MgZnTe2 (R3m), (11-20) surface, 4.4 Å film
functional: SevenNet-0 (machine-learned potential)
surface energy γ: 0.20 J/m²

bct Sn (I4/mmm)
functional: DFT-r2SCAN
DOS near E_F (about ±0.4 eV): 0.507 states/eV per atom
C11: 59.78 GPa
C12: 51.54 GPa
C13: 51.88 GPa
C33: 40.22 GPa
C44: 8.71 GPa

MoTi3S8 (Cmmm)
functional: DFT-PBEsol
DOS near E_F (about ±0.4 eV): 0.505 states/eV per atom

CdHg5S5Se (P3m1), bismuth dopant on a sulfur site (site 2 of 5), 20% Bi doping
functional: DFT-PBEsol
cell length a: 4.187 angstrom
unit-cell edge length c: 21.72 angstrom
average distance from the dopant site to its 4 nearest neighbors: 2.894 angstrom
relative change in volume per atom: 5.754 %

Mg16NO15 (Im-3m)
functional: DFT-r2SCAN
cell length a: 8.419 angstrom

W3Mo2 (C2/m), (100) surface, 12.8 Å film
functional: EAM (force field)
surface energy γ: 3.01 J/m²

Al4MoRu (Cmmm), lead dopant on an aluminum site (next to 9 Al, 2 Mo and 3 Ru), 1 out of 24
functional: r2SCAN+rVV10
remark: doubtful: it includes the strain energy of another functional's geometry
ΔE_sub: 1.94 eV

AlAsBBi (R3m), (11-20)-oriented surface, d_slab = 5.9 Å
functional: HSE06@PBE
remark: doubtful: the step to a band edge, which was taken from another method's bands, may not hold here
valence band maximum below the vacuum level: 4.66 eV